[PBEsol on rescaled r2SCAN geometries] titanium trialuminide [#139], P bound to the Al vacancy, lowest-energy V_Al site, P coordination: 4 Ti + 8 Al, incl. E_f(V_Al), μ_P from PH3 with H2 released, μ_Al from pure Al (remark: not checked against measurements): E_sol (no ZPE) = -0.77 eV, solution energy including r2SCAN zero-point energy = -0.96 eV
[r²SCAN] an extra Ni atom in amorphous La2Hf2O7, charge -1, Fermi level at mid-gap, mean over cells' lowest sites (remark: not checked against measurements; a learned potential made the glass): incorporation energy with respect to bulk Ni = 3.22 eV, solution energy with a gas-phase Ni atom as reference = -1.37 eV
[optB86b-vdW on r2SCAN geometries] MoN [Pnma], Y on Mo's site (remark: not checked against measurements; the perfect host can distort, which makes this less sure): solution energy of Y relative to bulk Y and bulk Mo = -0.98 eV
[r²SCAN] rhodium aluminide [#221], Rh-site Ca (CaRh) (remark: not checked against measurements; may not be converged with the cell's size): solution energy of Ca relative to bulk Ca and bulk Rh = 4.36 eV
[RPBE on r2SCAN geometries] hafnium diboride [#191], Mg in an interstitial position (Mg_i) (remark: not checked against measurements; may not be converged with the cell's size; it pushes an atom of B off its site): E_sol(Mg) vs. bulk Mg = 10.89 eV
[optB86b-vdW on r2SCAN geometries] hafnium nitride [#225], N-site Be (BeN) (remark: not checked against measurements): heat of solution of beryllium (references: bulk Be, N2) = 4.61 eV
[r²SCAN] Ta5N6 [#193], Ag in an interstitial position (Ag_i) (remark: not checked against measurements; the ideal crystal is unstable in this method): E_sol(Ag) vs. bulk Ag = 4.54 eV
[optB86b-vdW on r2SCAN geometries] ZrB2 [P6/mmm], Ir on B's site (remark: not checked against measurements; may not be converged with the cell's size): solution energy of Ir relative to bulk Ir and bulk B = 4.57 eV
[HSE06 on r2SCAN geometries] Mg_i in a-C:H with 36 at.% H, charge state q = +2, electron chemical potential at midgap, average over the cells' most stable sites (remark: not checked against measurements; the glass is a bond-switching model): solution energy with a gas-phase Mg atom as reference = 1.93 eV
[RPBE on r2SCAN geometries] trinickel silicide [#221], Si-site Ag (AgSi) (remark: not checked against measurements): solution energy of Ag relative to bulk Ag and bulk Si = 3.17 eV
[HSE06 on r2SCAN geometries] excess Ru atom in non-crystalline MgAl2O4, charge state q = +1, electron chemical potential at midgap, average over the cells' most stable sites (remark: not checked against measurements; a learned potential made the glass): solution energy with a gas-phase Ru atom as reference = -2.00 eV
[optB86b-vdW on r2SCAN geometries] molybdenum disilicide [#139], Si-site Cd (CdSi) (remark: not checked against measurements; may not be converged with the cell's size): solution energy of Cd relative to bulk Cd and bulk Si = 2.51 eV
[r2SCAN+rVV10 on r2SCAN geometries] an extra Sr atom in porous organosilicate glass (SiCOH) with two methyl groups to three Si, charge +1, Fermi level at mid-gap, mean over cells' lowest sites (remark: not checked against measurements; the glass is a bond-switching model): incorporation energy with respect to bulk Sr = -0.60 eV, solution energy with a gas-phase Sr atom as reference = -2.57 eV
[r²SCAN] ruthenium monosilicide [#221], Si-site Sn (SnSi), rich limits from the elemental reference phases or the onset of spontaneous vacancy formation, neglecting secondary compound phases (remark: not checked against measurements): dissolution energy of Sn from bulk Sn (Ru-rich) = 1.95 eV, dissolution energy of Sn from bulk Sn (Si-rich) = 2.22 eV
[r2SCAN on r2SCAN+rVV10 geometries] amorphous GeSe2, one CO2 molecule, at one cell's lowest site, centred 3.14 Å from the nearest atom of the undisturbed glass, closest contact C to Se 3.28 Å (remark: not checked against measurements; a learned potential made the glass): E_sol (vs. free gas, < 0 if bound) = -0.13 eV
[r²SCAN] TiRu [#221], Ru-site Zr (ZrRu), rich limits from the elemental reference phases or the onset of spontaneous vacancy formation, neglecting secondary compound phases (remark: not checked against measurements; may not be converged with the cell's size): dissolution energy of Zr from bulk Zr (Ru-rich) = 3.14 eV, dissolution energy of Zr from bulk Zr (Ti-rich) = 1.45 eV